formula, symmetry, system, theory, remark, log10 of the equilibrium concentration of dissolved F in atoms per host atom at 100 °C, log10 of the equilibrium concentration of dissolved F in atoms per host atom at 400 °C, log10 of the equilibrium concentration of dissolved F in atoms per host atom at 800 °C
Au, Fm-3m, "F trapped at a vacancy, vacancies in equilibrium, under 1 bar each of HF and H2, if no compound forms", r²SCAN+rVV10 on rescaled r²SCAN geometries, "not checked against measurements; it has a very soft mode at the vacancy, so its vibrations are rough", -24.6, -14.8, -10.1